Computed values

MoOBrCl3 (P1) was studied in r2SCAN+rVV10, where its mean nearest-neighbour distance of Cl equals 2.297 angstrom. Within r2SCAN, Cs2GeBr3Cl2I (Cm) is found to have a mean nearest-neighbour distance of Cl of 2.310 angstrom and a mean nearest-neighbour distance of Br of 2.516 angstrom. Within r2SCAN, Tl4Cr2F2I3Cl3 (C2) is found to have a mean nearest-neighbour distance of Cl of 2.412 angstrom and a mean nearest-neighbour distance of I of 3.054 angstrom. Cs2SnBrCl3I2 (Fmm2) was studied in HSE06, where its mean nearest-neighbour distance of Cl equals 2.466 angstrom.